DFT results

## trigonal RbMgCrF₆ (P312), substitutional manganese impurity at the chromium site, substituted fraction x = 1/6
r2SCAN+rVV10 results
ΔE_sub: 1.23 eV

## hexagonal ScTi₃ (P6₃/mmc), substitutional lutetium impurity at the scandium site, substituted fraction x = 1/6
OFR2 results
remark: doubtful: it includes the strain energy of another functional's geometry
ΔE_sub: 0.25 eV

## tetragonal Mg₂Sc₂Au₃Zn (P4̄m2), substitutional silver impurity at the magnesium site, substituted fraction x = 1/8
SevenNet-l3i5 (machine-learned potential) results
ΔE_sub: 0.50 eV

## orthorhombic Sr₂IrPt₃Al₄ (C222), substitutional iron impurity at the platinum site (4-fold site), substituted fraction x = 1/9
hybrid DFT (HSE06) results
ΔE_sub: 2.87 eV

## La2BiO2 (I4/mmm), Ru substituting for Bi, 1 in 5
DFT-PBEsol results
remark: doubtful
ΔE_sub: 4.84 eV

## hexagonal TiPdGe (P6̄2m), substitutional lead impurity at the palladium site, substituted fraction x = 1/9
DFT-PBEsol results
ΔE_sub: 3.43 eV

## hexagonal Mg₂LaZn₃ (P6/mmm), substitutional copper impurity at the magnesium site, substituted fraction x = 1/12
hybrid DFT (HSE06) results
ΔE_sub: -0.15 eV

## monoclinic Ga₆P₅Sb (Cm), substitutional cadmium impurity at the gallium site (site 1 of 4), substituted fraction x = 1/18
hybrid DFT (HSE06) results
ΔE_sub: 1.41 eV

## CuAl2-type FeGe₂, substitutional manganese impurity at the iron site, substituted fraction x = 1/8
DFT-PBEsol results
ΔE_sub: 0.00 eV

## orthorhombic CuC₂N₃ (Cmcm), substitutional iridium impurity at the copper site, substituted fraction x = 1/6
r2SCAN+D3(BJ) results
ΔE_sub: 2.86 eV

## trigonal InGaAsSb (P3m1), substitutional titanium impurity at the gallium site, substituted fraction x = 1/9
SevenNet-l3i5 (machine-learned potential) results
ΔE_sub: 0.25 eV

## rhombohedral BaCa₃Ir (R3̄m), substitutional cesium impurity at the barium site, substituted fraction x = 1/7
optPBE-vdW results
remark: doubtful: it includes the strain energy of another functional's geometry
ΔE_sub: 0.52 eV

## cubic Ti₆Ir₇Al₁₆ (Fm3̄m), substitutional tantalum impurity at the titanium site, substituted fraction x = 1/6
DFT (r2SCAN) results
ΔE_sub: 0.20 eV

## trigonal MgZn₂O₃ (P3m1), substitutional gallium impurity at the zinc site (site 4 of 4), substituted fraction x = 1/16
DFT-PBEsol results
remark: doubtful
ΔE_sub: -0.24 eV

## monoclinic CaAl₂O₄ (P2₁/m), substitutional sodium impurity at the calcium site, substituted fraction x = 1/4
DFT (LDA) results
remark: doubtful: it includes the strain energy of another functional's geometry
ΔE_sub: 4.93 eV

## rhombohedral Nb₂Fe₃Co (R3̄m), substitutional nickel impurity at the cobalt site, substituted fraction x = 1/4
SevenNet-l3i5 (machine-learned potential) results
ΔE_sub: 0.05 eV